Calculated properties

B4P2AsSb in P3m1 | RPA@r2SCAN | formation enthalpy: -0.1 eV/atom
In3AlNP3 in Amm2, fixed Ga3AlNP3 cell | HSE06 | computed minimum vertical band gap: 0.511 eV
YOI in R-3m | MS-B86bl | hole eff. mass (directional harmonic avg.): 0.704 m_e
OsSn2 in Fmmm | PBEsol | computed E_g: 0.0 eV
Ta2IrGe2 in P4/mbm | PBEsol | V/N: 16 Å³/atom
Sn2ZrGe3Se12 in P1 | HSE06 | computed minimum vertical band gap: 2.104 eV
ZrFeCoIn in F-43m | PBEsol | formation enthalpy: -0.2 eV/atom
C4H3Cl2NS in P2_1/c | rVV10 | frequency of the lowest Γ-point optical mode (negative values denote imaginary frequencies): 22.03 1/cm